First-principles data

An O atom (neighbours Ga at 1.88 Å (which has 4 O), Ga at 1.96 Å (5 O), Ga at 2.03 Å (5 O), In at 2.33 Å (6 O)) in amorphous ternary oxide containing indium and gallium in a mole ratio of 1 to 2 (pristine structure from quench run 3, 1 eV line broadening, absolute energy scale set by the measured peak of ZnO) was studied in r2SCAN with half a core hole (remark: not checked against measurements; a learned potential made the glass), where its O K-edge absorption intensity at the top of peak 1 of 3 (as a cross section) equals 1.68 Mb, its O K-edge absorption cross section at the 2nd of 3 peaks equals 0.99 Mb and its O K-edge absorption cross section at the 3rd of 3 peaks equals 0.54 Mb.
Within r2SCAN with half a core hole, an O atom (neighbours Ga at 1.85 Å (which has 4 O), In at 2.11 Å (5 O), In at 2.13 Å (5 O); 2.42 Å from the defect) at an O vacancy (charge +2; the missing O was bonded to 1 In, 1 Ga and 2 Zn; nearest metals Ga at 2.2 Å, In at 2.4 Å, Zn at 2.7 Å, Zn at 2.9 Å and Ga at 3.3 Å) in amorphous InGaZnO4 (cooled at 270 K/ps) (1 eV broadening, energy scale calibrated to ZnO's measured peak) (remark: not checked against measurements; a learned potential made the glass) is found to have an O K-edge absorption intensity at the top of peak 1 of 3 (as a cross section) of 0.93 Mb, an O K-edge absorption cross section at the 2nd of 3 peaks of 1.07 Mb and an O K-edge absorption cross section at the 3rd of 3 peaks of 0.40 Mb.
Within r2SCAN with a full core hole, an O atom (neighbours Ga at 1.94 Å (which has 4 O), Ga at 2.00 Å (4 O), In at 2.16 Å (6 O), In at 2.52 Å (6 O); 1.98 Å from the defect) at an O vacancy (charge 0; the missing O was bonded to 1 In and 2 Ga; nearest metals In at 1.6 Å, Ga at 1.8 Å, Ga at 2.1 Å, In at 2.9 Å and In at 3.6 Å) in amorphous oxide with a metal composition of In:Ga:Zn = 2:3:1 (broadening = 1 eV, energy calibrated to expt. ZnO peak) (remark: not checked against measurements; a learned potential made the glass) is found to have an O K-edge absorption intensity at the top of peak 1 of 4 (as a cross section) of 1.03 Mb, an O K-edge absorption cross section at the 2nd of 4 peaks of 1.02 Mb, an O K-edge absorption cross section at the 3rd of 4 peaks of 0.40 Mb and a σ_abs at the 4th of 4 O K-edge maxima of 0.43 Mb.
An O atom (neighbours Zn at 1.95 Å (which has 4 O), Zn at 1.95 Å (4 O), Zn at 1.99 Å (3 O), Zn at 2.06 Å (4 O); 2.98 Å from the defect) at an O vacancy (charge 0; the missing O was bonded to 1 Ga and 2 Zn; nearest metals Zn at 1.3 Å, Ga at 1.6 Å, Zn at 1.7 Å, Zn at 3.4 Å and Ga at 3.5 Å) in amorphous ternary oxide containing gallium and zinc in a mole ratio of 1 to 2 (broadening = 1 eV, energy calibrated to expt. ZnO peak) was studied in r2SCAN with half a core hole (remark: not checked against measurements; a learned potential made the glass), where its O K-edge absorption intensity at the top of peak 1 of 4 (as a cross section) equals 0.88 Mb, its O K-edge absorption cross section at the 2nd of 4 peaks equals 0.87 Mb, its O K-edge absorption cross section at the 3rd of 4 peaks equals 0.77 Mb and its σ_abs at the 4th of 4 O K-edge maxima equals 0.69 Mb.
Within r2SCAN with half a core hole, an O atom (neighbours Ga at 1.88 Å (which has 4 O), Ga at 1.89 Å (4 O), Ga at 1.98 Å (4 O); 2.21 Å from the defect) at an O vacancy (charge +2; the missing O was bonded to 1 In and 2 Ga; nearest metals Ga at 2.1 Å, Ga at 2.4 Å, In at 2.5 Å, Ga at 3.6 Å and Ga at 3.6 Å) in amorphous ternary oxide containing indium and gallium in a mole ratio of 1 to 5 (broadening = 1 eV, energy calibrated to expt. ZnO peak) (remark: not checked against measurements; a learned potential made the glass; includes a lasting rearrangement of the glass) is found to have an O K-edge absorption intensity at the top of peak 1 of 2 (as a cross section) of 1.35 Mb and an O K-edge absorption cross section at the 2nd of 2 peaks of 1.13 Mb.
An O atom (of a hydroxyl; neighbours In at 2.21 Å (which has 6 O), In at 2.23 Å (6 O), In at 2.29 Å (6 O); H at 0.972 Å; 0.97 Å from the defect) at interstitial H (charge +1; as a hydroxyl; nearest metals In at 2.6 Å, In at 2.6 Å, In at 2.6 Å, Ga at 2.7 Å and In at 2.8 Å) in amorphous oxide with a metal composition of In:Ga:Zn = 3:1:1 (broadening = 1 eV, energy calibrated to expt. ZnO peak) was studied in r2SCAN with a full core hole (remark: not checked against measurements; a learned potential made the glass; includes a lasting rearrangement of the glass), where its O K-edge absorption intensity at the top of peak 1 of 2 (as a cross section) equals 1.62 Mb and its O K-edge absorption cross section at the 2nd of 2 peaks equals 0.88 Mb.
Within r2SCAN with half a core hole, an O atom (neighbours Zn at 1.91 Å (which has 4 O), Zn at 2.00 Å (4 O), Zn at 2.01 Å (4 O), In at 2.13 Å (4 O); 2.89 Å from the defect) at an O vacancy (charge 0; the missing O was bonded to 1 In and 2 Zn; nearest metals Zn at 1.4 Å, Zn at 1.7 Å, In at 1.9 Å, Zn at 3.4 Å and Zn at 3.5 Å) in amorphous In-Zn oxide (In:Zn = 1:1) (1 eV broadening, energy scale calibrated to ZnO's measured peak) (remark: not checked against measurements; a learned potential made the glass) is found to have an O K-edge absorption intensity at the top of peak 1 of 2 (as a cross section) of 0.96 Mb and an O K-edge absorption cross section at the 2nd of 2 peaks of 1.22 Mb.
Within r2SCAN with a full core hole, an O atom (neighbours Zn at 1.93 Å (which has 3 O), Zn at 1.97 Å (4 O), Zn at 2.01 Å (4 O), Zn at 2.02 Å (4 O); 2.79 Å from the defect) at an O vacancy (charge 0; the missing O was bonded to 5 Zn; nearest metals Zn at 1.9 Å, Zn at 2.0 Å, Zn at 2.1 Å, Zn at 2.4 Å and Zn at 2.6 Å) in amorphous ternary oxide containing gallium and zinc in a mole ratio of 1 to 5 (broadening = 1 eV, energy calibrated to expt. ZnO peak) (remark: not checked against measurements; a learned potential made the glass) is found to have an O K-edge absorption intensity at the top of peak 1 of 3 (as a cross section) of 1.05 Mb, an O K-edge absorption cross section at the 2nd of 3 peaks of 0.97 Mb and an O K-edge absorption cross section at the 3rd of 3 peaks of 0.48 Mb.
An O atom (of a hydroxyl; neighbours Ga at 1.84 Å (which has 4 O), Ga at 1.92 Å (5 O); H at 0.993 Å; 0.99 Å from the defect) at interstitial H (charge +1; as a hydroxyl; nearest metals Ga at 2.3 Å, Ga at 2.4 Å, Ga at 2.6 Å, Ga at 3.3 Å and Ga at 3.3 Å) in amorphous ternary oxide containing gallium and zinc in a mole ratio of 2 to 1 (broadening = 1 eV, energy calibrated to expt. ZnO peak) was studied in r2SCAN with half a core hole (remark: not checked against measurements; a learned potential made the glass), where its O K-edge XANES peak cross-section (only peak) equals 1.56 Mb.
An O atom (neighbours Ga at 1.86 Å (which has 4 O), Ga at 1.95 Å (4 O), Zn at 2.05 Å (4 O), In at 2.26 Å (6 O)) in amorphous oxide with a metal composition of In:Ga:Zn = 4:1:1 (defect-free melt-quenched model 7, after rearrangement to a lower-energy configuration, 1 eV broadening, energies calibrated against the measured peak of ZnO) was studied in r2SCAN with a full core hole (remark: not checked against measurements; a learned potential made the glass), where its O K-edge absorption intensity at the top of peak 1 of 2 (as a cross section) equals 1.14 Mb and its O K-edge absorption cross section at the 2nd of 2 peaks equals 1.27 Mb.
An O atom (neighbours Ga at 1.78 Å (which has 4 O), Ga at 1.80 Å (4 O); 3.77 Å from the defect) at an O vacancy (charge 0; the missing O was bonded to 1 In and 2 Ga; nearest metals Ga at 1.4 Å, Ga at 1.5 Å, In at 3.3 Å, In at 3.4 Å and Ga at 3.5 Å) in amorphous In-Ga-Zn oxide (In:Ga:Zn = 1:2:1) (1 eV broadening, energy scale calibrated to ZnO's measured peak) was studied in LAK with a full core hole on r2SCAN geometries (remark: not checked against measurements; a learned potential made the glass; includes a lasting rearrangement of the glass), where its O K-edge absorption intensity at the top of peak 1 of 4 (as a cross section) equals 0.94 Mb, its O K-edge absorption cross section at the 2nd of 4 peaks equals 0.79 Mb, its O K-edge absorption cross section at the 3rd of 4 peaks equals 0.43 Mb and its σ_abs at the 4th of 4 O K-edge maxima equals 0.43 Mb.
Within LAK with a full core hole on r2SCAN geometries, an O atom (neighbours Zn at 1.90 Å (which has 4 O), Zn at 1.94 Å (4 O), Zn at 1.98 Å (4 O), Zn at 1.98 Å (4 O)) in amorphous ternary oxide containing indium and zinc in a mole ratio of 1 to 2 (pristine structure from quench run 5, 1 eV line broadening, absolute energy scale set by the measured peak of ZnO) (remark: not checked against measurements; a learned potential made the glass) is found to have an O K-edge XANES peak cross-section (only peak) of 1.28 Mb.
An O atom (neighbours Ga at 1.86 Å (which has 4 O), Zn at 2.10 Å (4 O), Zn at 2.19 Å (4 O), In at 2.19 Å (5 O); 2.37 Å from the defect) at an O vacancy (charge 0; the missing O was bonded to 2 In, 1 Ga and 1 Zn; nearest metals In at 1.9 Å, In at 2.2 Å, Ga at 2.4 Å, Zn at 3.0 Å and Zn at 3.4 Å) in amorphous oxide with a metal composition of In:Ga:Zn = 2:1:3 (broadening = 1 eV, energy calibrated to expt. ZnO peak) was studied in LAK with a full core hole on r2SCAN geometries (remark: not checked against measurements; a learned potential made the glass; includes a lasting rearrangement of the glass), where its O K-edge absorption intensity at the top of peak 1 of 3 (as a cross section) equals 1.07 Mb, its O K-edge absorption cross section at the 2nd of 3 peaks equals 0.61 Mb and its O K-edge absorption cross section at the 3rd of 3 peaks equals 0.36 Mb.
An O atom (neighbours In at 2.09 Å (which has 5 O), In at 2.11 Å (6 O), In at 2.15 Å (6 O)) in amorphous ternary oxide containing indium and zinc in a mole ratio of 5 to 1 (pristine structure from quench run 4, 1 eV line broadening, absolute energy scale set by the measured peak of ZnO) was studied in LAK with a full core hole on r2SCAN geometries (remark: not checked against measurements; a learned potential made the glass), where its O K-edge absorption intensity at the top of peak 1 of 2 (as a cross section) equals 0.85 Mb and its O K-edge absorption cross section at the 2nd of 2 peaks equals 0.81 Mb.
Within LAK with a full core hole on r2SCAN geometries, an O atom (of a hydroxyl; neighbours Ga at 2.05 Å (which has 6 O), In at 2.26 Å (5 O), In at 2.54 Å (5 O); H at 0.984 Å; 0.98 Å from the defect) at interstitial H (charge +1; as a hydroxyl; nearest metals Ga at 2.4 Å, In at 2.6 Å, Zn at 2.6 Å, Ga at 2.8 Å and In at 3.1 Å) in amorphous In-Ga-Zn oxide (In:Ga:Zn = 3:2:1) (1 eV broadening, energy scale calibrated to ZnO's measured peak) (remark: not checked against measurements; a learned potential made the glass) is found to have an O K-edge absorption intensity at the top of peak 1 of 3 (as a cross section) of 1.07 Mb, an O K-edge absorption cross section at the 2nd of 3 peaks of 1.06 Mb and an O K-edge absorption cross section at the 3rd of 3 peaks of 0.89 Mb.
An O atom (neighbours Ga at 1.83 Å (which has 4 O), Ga at 1.92 Å (4 O), Ga at 1.96 Å (5 O), Zn at 2.39 Å (5 O); 3.71 Å from the defect) at an O vacancy (charge +2; the missing O was bonded to 3 Ga; nearest metals Ga at 1.9 Å, Ga at 2.6 Å, Ga at 2.8 Å, Ga at 3.0 Å and Ga at 3.0 Å) in amorphous ternary oxide containing gallium and zinc in a mole ratio of 5 to 1 (broadening = 1 eV, energy calibrated to expt. ZnO peak) was studied in r2SCAN with half a core hole (remark: not checked against measurements; a learned potential made the glass; includes a lasting rearrangement of the glass), where its O K-edge absorption intensity at the top of peak 1 of 3 (as a cross section) equals 1.38 Mb, its O K-edge absorption cross section at the 2nd of 3 peaks equals 0.65 Mb and its O K-edge absorption cross section at the 3rd of 3 peaks equals 0.48 Mb.